DFT results

DFT (PBEsol) predicts that Ca2Pt2In [C2/c] has a θ_D from the mean sound velocity of 226.2 K.

HISS predicts that a neutral Sn self-interstitial in CuRh2Sn2 [No. 51] (30-atom host supercell) has a near-Fermi-level density of states (DOS, window half-width ≈ 0.4 eV) of 0.284 states/eV per atom.

r2SCAN meta-GGA gives TaMo5Ir6 [No. 25] an average nearest-neighbor distance around Ta (CN = 12) of 2.788 Å.

PET-MAD-S 1.6 (machine-learned potential) gives MgZn3Se3Te (11-20) [No. 160] (film thickness 6.2 Å) a specific surface energy of 0.44 J/m^2.